According to ωB97M-V//r2SCAN+rVV10, B₂H₆ adsorbed on AlN(0001) with NH₂ on 3/4 of the top Al atoms and NH₃ on the remaining 1/4 (molecular adsorption, coverage 1.00 nm⁻²) (remark: not checked against measurements; the slab has an unscreened polarization field) has an adsorption energy, negative when adsorption is favourable of -0.29 eV.

According to vdW-DF2, adsorbed TiCl₄ on the distorted bare c-TaN(100) surface (molecular adsorption, coverage 0.65 nm⁻²) (remark: the same calculation in r2SCAN+rVV10 missed its lab check; the clean slab has a lower form in this method; the thin slab distorts; the surface is metastable, as it has a lower form) has an adsorption energy, negative when adsorption is favourable of -3.70 eV.

At the r2SCAN+rVV10 level, a Cl atom (in Cl2Si; bonded to Si, and to W of the surface) of reacted Si2Cl6 (split into ClSi (on W), Cl2Si (on W) and 3 × Cl (on W)) on clean W(110) surface (adsorption density 0.88 nm⁻²) (remark: other products may be lower) shows a d(Cl–Si) of 2.30 Å, a Cl(adsorbate)-W(surface) bond distance of 2.58 Å and a z coordinate relative to the highest non-hydrogen atom of the slab without adsorbate of 2.7 Å.

According to r²SCAN, a near-interface H interstitial at Al₂SiO₅ on GaN(0001) (5.1 Å into the GaN from interface 2, the N face, (000-1), of GaN against Al2SiO5, bonded to 1 Ga + 1 N at charge +1, bonded to 3 Ga at charge -1) (remark: one site in one model; a metastable level in HSE06; the same calculation in HSE06 missed its lab check) has a thermodynamic charge-state transition energy (0/-1) from the valence band top of GaN of 1.37 eV.

At the HSE06-D3//r2SCAN+rVV10 level, GeH₄ on hydroxylated α-Al₂O₃(0001) with 15.3 bridging OH per nm² (molecular adsorption, coverage 0.73 nm⁻²) (remark: not checked against measurements) shows an adsorption energy, negative when adsorption is favourable of -0.36 eV.

At the r2SCAN on HSE06 geometries level, a Co-on-Si substitution in 4H-silicon carbide (4H polytype, charge -2, spin 3/2, on the hexagonal site of Si, about C3v symmetry, nucleus: C with 4 Si at 1.87 to 1.91 Å, 4.78 Å from the atom with the most spin, mean of 3 alike) (remark: in a test radical the isotropic part was over 25% off the all-electron value) shows an isotropic ¹³C hyperfine coupling constant of 1.89 MHz and a dipolar part of the ¹³C hyperfine interaction, (A∥ − A_iso)/2 of 0.28 MHz.

According to rev-vdW-DF2//r2SCAN+rVV10, a neutral Te atom on Si's site in (110) face of silicon capped with hydrogen atoms (surface cell area 1.25 nm²) (remark: r2SCAN+rVV10 missed its lab check; includes a rearrangement of the surface) has a ΔE_seg from layer 6 to layer 2, negative when the atom prefers layer 2 of -0.22 eV.

According to r2SCAN-D4//ωB97X-D3(BJ), the gas-phase dissociative electron attachment e⁻ + MoCpH(CO) → MoH(CO)⁻ + Cp (remark: not checked against measurements; a ground state's spin is unsure) has a 0 K thermochemical limit for the reaction of 2.68 eV.

According to r2SCAN on r2SCAN+rVV10 geometries, an O atom (bonded to H and C, and to Ru of the surface) of intact adsorbed HCOOH on bare RuAl(110) (coverage 1.00 per nm²) (remark: at best metastable, as a reacted form is lower) has an atoms-in-molecules (AIM) charge on O in the ground state of -1.15 e, a final-state partial charge on O from Bader analysis, including the charge of the core hole of -0.81 e and a core-hole-induced increase in the adsorbate's Bader electron count (overestimates CT) of 0.58.

According to ωB97X-D3(BJ), the product complex of the gas-phase ligand exchange TaCl5 + AlI3 → TaCl4I + AlClI2 (singlet) has an aluminum–chlorine distance for the bond that the reaction forms of 2.23 Å and a Mayer bond order for the aluminum–chlorine bond established in the course of the reaction of 0.73.

According to B2GP-PLYP-D3(BJ)//ωB97X-D3(BJ), dissociative electron ionisation of an isolated AlFBr molecule into AlF⁺, atomic bromine and 2 outgoing electrons (remark: not checked against measurements) has a 0 K thermochemical limit for the reaction of 11.81 eV.

At the r2SCAN with half a core hole level, the mean spectrum of 32 random O atoms in amorphous oxide with a metal composition of In:Ga:Zn = 4:1:1 (no defects, spectrum broadened by 1 eV and calibrated in energy to the experimental ZnO peak) (remark: such values missed their lab check; a learned potential made the glass) shows an O K-edge onset energy (σ = 0.25 Mb) of 531.63 eV, a centroid energy of the O K-edge absorption spectrum between 528 and 548 eV of 538.57 eV, an E_peak (O K-edge XAS, peak 1 of 2) of 534.1 eV and an O K-edge photoabsorption peak location (no. 2 of 2) of 537.8 eV.